Calculated properties

| Crystal | Symmetry | Case | Theory | Remark | Result |
|---|---|---|---|---|---|
| the gas-phase reaction Hf(N(CH3)2)3Cp + HOSiH2OSiH2OH → Hf(OSiH2OSiH2OH)(N(CH3)2)3 + CpH | - | second reactant: a molecular model of a pair of neighbouring silanols; surface modeled: silica | PW6B95-D3(BJ)//ωB97X-D3(BJ) | not checked against measurements; a proton relay through the neighboring OH wasn't searched, and can be far lower; another of the model's groups binds in the highest saddle, which may lie too low | singlet TS enthalpy relative to isolated reactants (T = 298 K) 14.4 kJ/mol |
| RuO$_{2}$(ads) → RuO(ads) + O(ads) on Ru(0001) at an O precoverage of 3.9 nm⁻² | - | A = 1.02 nm² | rev-vdW-DF2 | this method missed its lab check on clean surfaces' barriers; the layer rearranges into a higher form than its reference, and a lower one may exist; the clean surface was searched harder than the layer | TS energy shift, covered minus clean surface, gas-referenced 0.98 eV |
| solid In2(C10H22N2O2)(Me)4 (C10H22N2O2 has SMILES CC(C)(C)N([O-])CCN([O-])C(C)(C)C) | - | molecular solid, C2/c, 2 f.u. per primitive cell, assumed isostructural with the gallium analogue | rev-vdW-DF2 | this method missed its lab check on differences between like compounds; the real compound may be bridged, and far less volatile; this functional's sublimation energies depend on the pseudopotentials | energy of sublimation in the static-lattice approximation 120.3 kJ/mol; sublimation enthalpy at 298 K from the static energy with a −2RT correction 115.4 kJ/mol; negative of the intermolecular contribution to the lattice energy (−U$_{inter}$) 123.4 kJ/mol; monomer relaxation energy E(optimized) − E(crystal geometry) -3.0 kJ/mol |
| a-Al$_{2}$O$_{3}$ | - | reaction Al-O + CH3OH → Al-OCH3 + H-O of one molecule with one Al-O bond, at one 1.91 Å bond picked as typical, with the attacked Al bonded to 5 O, and the leaving O to 4 Al at angles of 91°, 92° and 156° to the bond, in the product | r2SCAN+rVV10 | a learned potential made the glass; other bonds change too; the attacked bond doesn't fully break | d(Al–O) between the attacked and leaving atoms 1.94 Å; Al–O distance (attacked atom to the molecule's O) 1.91 Å; interatomic distance between the reacting molecule's O and the migrating H 2.15 Å; separation between the departing oxygen and the hydrogen being transferred 0.98 Å |
| atomic Cl adsorbed on hydroxylated monoclinic HfO2(-111), with 2.3 terminal OH, 2.3 bridging OH and 2.3 H2O per nm² | - | adsorbate density 0.76 nm^-2 | r2SCAN+rVV10 | - | energy cost of deforming the surface to its adsorbed geometry 0.53 eV; interaction energy of the strained adsorbate and surface in the distortion/interaction analysis -1.94 eV; non-local van der Waals contribution to the adsorption energy -0.17 eV; adsorption ΔZPE 0.03 eV; maximum harmonic frequency of the adsorbate 238 1/cm |
| tungstenite (S$_{2}$W) | P6$_{3}$/mmc | $\mathrm{H_{i}}$-$\mathrm{H_{i}}$ associate, 2H polytype, at the measured lattice, charge 0, C2h symmetry, local vibrational mode: the 2nd highest of 5, mainly a rattling of the whole H2 molecule | HSE06 | - | ν$_{harm}$ 739 1/cm |
| methylated amorphous SiO2 (a model of SiOCH), with 2.8 Si-CH3 and 1.4 OH per nm² | - | 1,3-dimethylimidazol-2-ylidene adsorbed, 1.45 nm² cell | optB88-vdW//r2SCAN+rVV10 | not checked against measurements; one patch of a glass that a learned potential made; the slab may have a lower form | non-dissociative adsorption energy (negative if bound) -1.44 eV |
| aqueous cleavage of the As-O bond of As(OH)2-OAs(OH)2 (a cluster model of the native oxide of a III-V compound of As) by water | - | microsolvated by 3 additional waters, in pure water, associative channel | LC-ωPBE-D3(BJ)/SMD//B3LYP-D4 | this method missed its lab check | free energy of the pre-reaction complex with respect to the isolated reactants at 25 °C 16.3 kJ/mol; relative Gibbs energy of the intermediate adduct (25 °C, separated reactants taken as zero) 86.6 kJ/mol; ΔG of the product complex vs. separated reactants (25 °C) 10.4 kJ/mol |